At the r2SCAN level, Ca4ZnO5 (space group I4) shows a refractive indices for light polarised (across c) of 1.946 and a refractive indices for light polarised (along c) of 1.935.
According to r2SCAN, trigonal La₆MgSn₂S₁₄ (space group P3) has a refractive indices for light polarised (across c) of 2.531 and a refractive indices for light polarised (along c) of 2.552.
At the r2SCAN level, trigonal Mo₂Te₃Se (space group P3m1) shows a refractive indices for light polarised (across c) of 4.299 and a refractive indices for light polarised (along c) of 2.884.
According to r2SCAN, LaY3O6 (space group C2) has a refractive indices for light polarised (at θ = 33° from z and φ = 180° from x) of 1.955, a refractive indices for light polarised (at θ = 57° from z and φ = 0° from x) of 1.959 and a refractive indices for light polarised (along b) of 1.960.
At the r2SCAN level, orthorhombic KGeON (space group Pca2₁) shows a refractive indices for light polarised (along a) of 1.853, a refractive indices for light polarised (along b) of 1.759 and a refractive indices for light polarised (along c) of 1.885.
At the r2SCAN level, orthorhombic SrAu₂GeSe₄ (space group I222) shows a refractive indices for light polarised (along a) of 2.942, a refractive indices for light polarised (along b) of 2.500 and a refractive indices for light polarised (along c) of 2.755.
At the r2SCAN level, monoclinic HgZn₂Te₃ (space group Cc) shows a refractive indices for light polarised (at θ = 39° from z and φ = 180° from x) of 3.030, a refractive indices for light polarised (along b) of 3.049 and a refractive indices for light polarised (at θ = 51° from z and φ = 0° from x) of 3.069.
At the r2SCAN level, monoclinic BaAg₂SiSe₃S (space group Cm) shows a refractive indices for light polarised (at θ = 86° from z and φ = 180° from x) of 2.380, a refractive indices for light polarised (at θ = 4° from z and φ = 0° from x) of 2.596 and a refractive indices for light polarised (along b) of 2.612.
According to r2SCAN, orthorhombic HgBeTe₂ (space group Pna2₁) has a refractive indices for light polarised (along a) of 2.941, a refractive indices for light polarised (along b) of 3.084 and a refractive indices for light polarised (along c) of 3.068.
According to r2SCAN, monoclinic C₆H₆CaCl₂N₂O (space group Pc) has a refractive indices for light polarised (at θ = 65° from z and φ = 0° from x) of 1.502, a refractive indices for light polarised (along b) of 1.663 and a refractive indices for light polarised (at θ = 25° from z and φ = 180° from x) of 1.709.
According to r2SCAN and r2SCAN+rVV10, MgCdZn2Se4 (space group I-42m) has a refractive indices for light polarised (across c) of 2.402 and a refractive indices for light polarised (along c) of 2.400.
According to r2SCAN, trigonal CaZnO₂ (space group P3₁21) has a refractive indices for light polarised (across c) of 1.903 and a refractive indices for light polarised (along c) of 1.909.
At the r2SCAN and r2SCAN+rVV10 level, triclinic Ca₂Bi₁₀O₁₇ (space group P1) shows a refractive indices for light polarised (at θ = 15° from z and φ = 151° from x) of 2.204, a refractive indices for light polarised (at θ = 75° from z and φ = −19° from x) of 2.353 and a refractive indices for light polarised (at θ = 87° from z and φ = −109° from x) of 2.409.
At the r2SCAN level, monoclinic CaZn₃F₈ (space group Cm) shows a refractive indices for light polarised (at θ = 55° from z and φ = 180° from x) of 1.493, a refractive indices for light polarised (along b) of 1.499 and a refractive indices for light polarised (at θ = 35° from z and φ = 0° from x) of 1.499.
At the r2SCAN level, w-BN (space group P63mc) shows a refractive indices for light polarised (across c) of 2.100 and a refractive indices for light polarised (along c) of 2.136. Measurements on BN (hexagonal (h-BN), P63/mmc) find a refractive index of 2.1 (in the basal plane). Measurements on BN (phase not stated) find a refractive index of 2.05 (along c, at 540-3540 GHz).
According to r2SCAN, bertrandite (Be₄Si₂O₇(OH)₂) has a refractive indices for light polarised (along a) of 1.589, a refractive indices for light polarised (along b) of 1.606 and a refractive indices for light polarised (along c) of 1.615. In experiments on it, the refractive index is 1.602 (bertrandite, at 589 nm).
At the r2SCAN level, orthorhombic SrGa₂O₄ (space group Ama2) shows a refractive indices for light polarised (along a) of 1.757, a refractive indices for light polarised (along b) of 1.775 and a refractive indices for light polarised (along c) of 1.789.
According to r2SCAN, trigonal MgCdSe₂ (space group P3m1) has a refractive indices for light polarised (across c) of 2.271 and a refractive indices for light polarised (along c) of 2.273.
At the r2SCAN level, orthorhombic Rb₂Se₃ (space group Cmc2₁) shows a refractive indices for light polarised (along a) of 2.575, a refractive indices for light polarised (along b) of 1.867 and a refractive indices for light polarised (along c) of 2.265.
At the r2SCAN level, monoclinic CsGaHP₃O₁₀ (space group C2) shows a refractive indices for light polarised (at θ = 58° from z and φ = 0° from x) of 1.542, a refractive indices for light polarised (along b) of 1.547 and a refractive indices for light polarised (at θ = 32° from z and φ = 180° from x) of 1.566.
At the r2SCAN level, monoclinic ScAl₇N₈ (space group Cm) shows a refractive indices for light polarised (at θ = 0° from z and φ = 0° from x) of 2.111, a refractive indices for light polarised (along b) of 2.112 and a refractive indices for light polarised (along a) of 2.152.
According to r2SCAN, hexagonal W₂SeS₃ (space group P6̄m2) has a refractive indices for light polarised (across c) of 3.697 and a refractive indices for light polarised (along c) of 2.383.
According to r2SCAN, tetragonal BeAl₂SiN₄ (space group I4̄2m) has a refractive indices for light polarised (across c) of 2.065 and a refractive indices for light polarised (along c) of 2.065.
According to r2SCAN, orthorhombic Pb₃SnTe₄ (space group Pmn2₁) has a refractive indices for light polarised (along a) of 3.093, a refractive indices for light polarised (along b) of 3.617 and a refractive indices for light polarised (along c) of 4.555.